Calculated properties

DFT-r2SCAN gives ScAl3 in P63/mmc a permittivity at 633 nm (ε1) of 3.0 and a permittivity at 633 nm (ε2) of 30.
DFT-r2SCAN gives AlAg₃ in Imm2 a permittivity at 633 nm (ε1) of -14 and a permittivity at 633 nm (ε2) of 14.
DFT-r2SCAN predicts that CuRhRuSi in F4̄3m has a permittivity at 633 nm (ε1) of -1.4 and a permittivity at 633 nm (ε2) of 15.
DFT-r2SCAN predicts that PdCaGe₂ in Immm has a permittivity at 633 nm (ε1) of -4.1 and a permittivity at 633 nm (ε2) of 17.
r²SCAN+rVV10 predicts that Y4CuTe2Se in P2/m has a permittivity at 633 nm (ε1) of 1.6 and a permittivity at 633 nm (ε2) of 6.0.
r²SCAN+rVV10 gives Au₂AgSiTe₄ in I4̄2m a permittivity at 633 nm (ε1) of 6.3 and a permittivity at 633 nm (ε2) of 6.2.
DFT-r2SCAN gives RuAg2Zn5 in I4/mmm a permittivity at 633 nm (ε1) of 0.80 and a permittivity at 633 nm (ε2) of 17.
DFT-r2SCAN gives MgIn5 in Cmmm a permittivity at 633 nm (ε1) of -43 and a permittivity at 633 nm (ε2) of 15.
DFT-r2SCAN gives Sr2Mg6IrPt in Fm-3m a permittivity at 633 nm (ε1) of 6.4 and a permittivity at 633 nm (ε2) of 16.
DFT-r2SCAN gives Y₅SeS₅ in C2/m a permittivity at 633 nm (ε1) of -1.3 and a permittivity at 633 nm (ε2) of 1.3.
DFT-r2SCAN gives Mg2Ir5B2P in P4/mbm a permittivity at 633 nm (ε1) of 6.5 and a permittivity at 633 nm (ε2) of 17.
DFT-r2SCAN predicts that hcp holmium in P6₃/mmc has a permittivity at 633 nm (ε1) of 1.4 and a permittivity at 633 nm (ε2) of 19.
DFT-r2SCAN gives SnPdLaGe in Cmcm a permittivity at 633 nm (ε1) of 3.0 and a permittivity at 633 nm (ε2) of 16.
DFT-r2SCAN predicts that Sr3Pt4In2 in C2/m has a permittivity at 633 nm (ε1) of -4.9 and a permittivity at 633 nm (ε2) of 9.3.
DFT-r2SCAN predicts that Sr₄GeP in P4/mmm has a permittivity at 633 nm (ε1) of 8.6 and a permittivity at 633 nm (ε2) of 5.7.
DFT-r2SCAN gives ordered Hf₀.₅Ti₀.₅P in P3̄m1 a permittivity at 633 nm (ε1) of -2.9 and a permittivity at 633 nm (ε2) of 18.